Simulation summary

[r2SCAN+U+rVV10] orthorhombic Fr3MnO4 in Imm2: electrons per atom (filled shells, Mn 3d) = 4.8, band centre from the valence band top (filled shells, Mn 3d) = -4.09 eV, electrons per atom (filled shells, O 2p) = 5.0, band centre from the valence band top (filled shells, O 2p) = -2.62 eV
[r2SCAN+rVV10] orthorhombic ordered Cs0.5K1.5Te in Pmc2_1: mean Bader basin volume (Cs) = 42.6 Å³, mean Bader basin volume (K) = 25.3 Å³, mean Bader basin volume (Te) = 68.3 Å³
[r2SCAN+U+rVV10] monoclinic Al2TiCl8 in P2_1/c: gap slope with pressure = -52.9 meV/GPa, calculated gap slope with log volume = 0.57 eV, calculated least direct gap slope with log volume = 0.58 eV, log moment slope with log volume = 0.00, hydrostatic bulk modulus = 10.9 GPa
[r2SCAN+rVV10] orthorhombic NH4InI3 in Pmm2: field gradient Vzz (N) = -0.59 ×10²¹ V/m², field gradient's asymmetry (N) = 0.93, quadrupole coupling size (N) = 0.291 MHz, highest NQR line (N) = 0.286 MHz, field gradient Vzz (In) = 2.45 ×10²¹ V/m², field gradient's asymmetry (In) = 0.15
[r²SCAN] orthorhombic MgZr5Rh6 in Immm: mean Bader charge (Mg) = 1.57 e, mean Bader charge (Zr) = 1.61 e, mean Bader charge (Rh) = -1.61 e
[r2SCAN+U] monoclinic Li4MnSbO6 in C2: field gradient Vzz (Mn) = 6.94 ×10²¹ V/m², field gradient's asymmetry (Mn) = 0.01, quadrupole coupling size (Mn) = 55.4 MHz, highest NQR line (Mn) = 16.6 MHz, field gradient Vzz (Sb) = -5.93 ×10²¹ V/m², field gradient's asymmetry (Sb) = 0.13
[r2SCAN+rVV10] monoclinic NaHgIF2 in P2_1/m: hole mass (along b) = 0.70 m_e, hole mass (along c) = 2.9 m_e
[r²SCAN] orthorhombic Mg2CrGa3 in Cmcm: field gradient Vzz (Mg) = -0.53 ×10²¹ V/m², field gradient's asymmetry (Mg) = 0.78, quadrupole coupling size (Mg) = 2.56 MHz, highest NQR line (Mg) = 0.700 MHz, field gradient Vzz (Cr) = -1.00 ×10²¹ V/m², field gradient's asymmetry (Cr) = 0.21
[r²SCAN] monoclinic Ti3AlN in C2/m: plasma frequency = 2.01 eV, rms Fermi velocity = 2.30 ×10⁵ m/s, resistivity times mean free path = 29.8 ×10⁻¹⁶ Ω m², lowest plasma frequency = 1.75 eV, highest plasma frequency = 2.30 eV, resistivity times mean free path along best axis = 24.2 ×10⁻¹⁶ Ω m²
[r²SCAN] Sc6CO3N2 in C2/m: elastic constant (C11) = 391 GPa, elastic constant (C12) = 96.3 GPa, elastic constant (C13) = 96.5 GPa, elastic constant (C22) = 391 GPa, elastic constant (C23) = 97.1 GPa, elastic constant (C33) = 365 GPa
[r²SCAN] tetragonal Sr2PdCu4Si3 in P-4m2: volume = 17.5 Å³/atom
[r2SCAN shifted to the HSE06 gap] orthorhombic NaLiLa2S4 in Imma: onset of direct absorption at 1 per μm = 3.54 eV, calculated onset above band gap = 0.38 eV, onset of direct absorption at 10 per μm = 3.65 eV, direct absorption at 589 nm = 0.00 per μm, efficiency of an ideal solar cell 0.5 μm thick by direct absorption = 1.4 %
[r2SCAN + spin-orbit coupling] FeCo2CuN in P4/mmm: orbital moments (spins along a, Cu) = 0.005 μB, orbital moments (spins along a, N) = 0.002 μB
[r2SCAN+rVV10] CaCuScTe3 in Cmcm: electrons per atom (filled shells, Te 5p) = 4.9, band centre from the valence band top (filled shells, Te 5p) = -3.07 eV
[r²SCAN] GdCu4Ag in F-43m: colour CIELAB (L*) = 80, colour CIELAB (a*) = 2, colour CIELAB (b*) = 3, colour CIELAB (C*) = 3
[r²SCAN] orthorhombic BaPdGe3 in Cmcm: permittivity at 633 nm (ε1) = -1.4, permittivity at 633 nm (ε2) = 14
[r²SCAN] monoclinic AgSc2PuO8 in C2/m: net magnetic moment = 0.00 μB/atom
[r²SCAN] TaCuAl in Amm2: colour CIELAB (L*) = 79, colour CIELAB (a*) = 0.00, colour CIELAB (b*) = 5, colour CIELAB (C*) = 5
[r²SCAN] monoclinic BaPt2As2 in C2/m: formation energy = -0.86 eV/atom
[r2SCAN+rVV10] monoclinic Sc4CBr4Cl in C2/m: wavelength (dip in reflectance) = 740 nm, reflectance (dip in reflectance) = 23 %
[r2SCAN+rVV10] monoclinic Na2ThSnTe4 in P2/m: mean electron effective mass = 0.78 m_e
[r²SCAN] tetragonal Y2Pt3GaGe4 in P-4m2: calculated band gap with spin-orbit coupling = 0.00 eV
[r2SCAN+U] triclinic FeV5(PO4)6 in P1: field gradient Vzz (Fe) = 2.55 ×10²¹ V/m², field gradient's asymmetry (Fe) = 0.29
[r²SCAN] NbPd7Sb2 in I4/mmm: volume = 17.7 Å³/atom
[r2SCAN+rVV10] Sc(OH)I2·5H2O in P-1: calculated band gap = 3.94 eV
[r²SCAN] triclinic BaAuF6 in P-1: electron mass (at 7° from [110]) = 15 m_e, electron mass (at 15° from [1−11]) = 40 m_e, electron mass (at 7° from [1−1−1]) = 46 m_e
[r2SCAN+U] tetragonal KFeCl2F in P4/mmm: Neel temperature = 142 K, mean field temperature = 200 K, Curie Weiss temperature = -223 K, magnon bandwidth = 26 meV, fastest magnon speed = 11 km/s, slowest magnon speed = 9.0 km/s
[r²SCAN] Ba4Sr4Mg in I4/m: mean Bader charge (Ba) = 0.62 e, mean Bader charge (Sr) = -0.23 e, mean Bader charge (Mg) = -1.58 e
[r²SCAN] monoclinic NaWO2(PO4) in P2_1/c: energy above hull = 0.0 meV/atom, cohesive energy = 5.65 eV/atom, density = 4.84 g/cm³, formation energy with spin-orbit coupling = -2.372 eV/atom
[r²SCAN] rhombohedral LaNi4As2 in R-3m: electrons per atom (filled shells, La 5d) = 2.3, band centre from the Fermi level (filled shells, La 5d) = -2.89 eV, electrons per atom (filled shells, La 4f) = 0.2, band centre from the Fermi level (filled shells, La 4f) = -1.86 eV, electrons per atom (filled shells, Ni 3d) = 8.9, band centre from the Fermi level (filled shells, Ni 3d) = -1.94 eV
[r2SCAN + spin-orbit coupling] rhombohedral CsZn2(BO3)F2 in R32: valence spin splitting = 0.00 meV, conduction spin splitting = 0.00 meV
[r²SCAN] CaMgSi in P4/nmm: electron density of states mass = 0.43 m_e, effective density of conduction states at 300 K = 7.1e+18 per cm³, distance to the next conduction band = 0.14 eV, hole mass = 0.35 m_e, hole density of states mass = 1.9 m_e, effective density of valence states at 300 K = 6.7e+19 per cm³